Simulation summary

## dehydrated amorphous SiO$_2$ with 1.4 free OH groups per nm² and strained, exposed Si atoms, reaction [C4H9S]* + MoCl5 → Cl* + [C4H9S]MoCl4 at a full inhibitor layer of butanethiol (bound by BuSH → C4H9S* + H*; 0.7 per nm²), lateral cell area: 1.45 nm²
r2SCAN+rVV10 results
remark: not checked against measurements; an unconfirmed saddle; one patch of a glass that a learned potential made; the slab has a lower form
E$_{TS}$ relative to the separated reactants: 0.05 eV
E$_a$ from the adsorbed state: 0.99 eV